Simulation summary

With r2SCAN+rVV10, we obtain for the reaction Ru(EtCp)2 → C14H17Ru* + H* (by C-H scission; Ru(EtCp)2 = bis(ethylcyclopentadienyl)ruthenium) at a full inhibitor layer of acetylacetone (enol) (bound by Hacac → C5H7O2* + ½ H2; 3.3 per nm²), less one molecule per cell, on bare Mo(110) (1.54 nm² cell) (remark: an unconfirmed saddle) a reacting C-H distance at the transition state of 1.59 Å, a reacting H-Mo distance at the transition state of 1.97 Å and a reacting C-Mo distance at the transition state of 2.43 Å.
Calculations on the reaction Ru(tmm)(CO)3 → C7H5O3Ru* + H* (by C-H scission; Ru(tmm)(CO)3 = tricarbonyl(trimethylenemethane)ruthenium) at a full inhibitor layer of iodoethane (bound by EtI → C2H4* + I* + ½ H2; 2.5 per nm²) on pristine Ru(0001) (lateral cell area: 1.57 nm²) with r2SCAN+rVV10 (remark: an unconfirmed saddle) yield a reacting C-H distance at the transition state of 1.48 Å, a reacting H-Ru distance at the transition state of 1.65 Å and a reacting C-Ru distance at the transition state of 2.09 Å.
Calculations on the reaction HfCpCl3 → C5H4Cl3Hf* + H* (by C-H scission; HfCpCl3 = trichloro(cyclopentadienyl)hafnium) at a full inhibitor layer of aniline (bound by aniline → C6H6N* + ½ H2; 2.0 per nm²) on bare W(110) (1.48 nm² cell) with r2SCAN+rVV10 yield a reacting C-H distance at the transition state of 1.34 Å, a reacting H-W distance at the transition state of 1.86 Å and a reacting C-W distance at the transition state of 2.32 Å.
Calculations on the reaction Mo(NMe2)4 → C8H23MoN4* + H* (by C-H scission, on the surface's metal atoms; Mo(NMe2)4 = tetrakis(dimethylamido)molybdenum) at a full inhibitor layer of bis(dimethylamino)dimethylsilane (bound by SiMe2(NMe2)2 → SiC4H12N* + C2H6N*; 1.1 per nm²) on pristine TiN(100) (lateral cell area: 1.78 nm²) with r2SCAN+rVV10 (remark: its electronic state is in doubt) yield a reacting C-H distance at the transition state of 1.79 Å, a reacting H-Ti distance at the transition state of 1.83 Å and a reacting C-Ti distance at the transition state of 2.43 Å.
Calculations on the reaction HfCp(NMe2)3 → C11H22HfN3* + H* (by C-H scission; HfCp(NMe2)3 = (cyclopentadienyl)tris(dimethylamido)hafnium) at a full inhibitor layer of methanethiol (bound by MeSH → CH3S* + ½ H2; 6.1 per nm²), less one molecule per cell, on bare Cu(111) (1.48 nm² cell) with r2SCAN+rVV10 (remark: an unconfirmed saddle; the inhibitors move aside, over an unknown barrier) yield a reacting C-H distance at the transition state of 1.83 Å, a reacting H-Cu distance at the transition state of 1.74 Å and a reacting C-Cu distance at the transition state of 3.05 Å.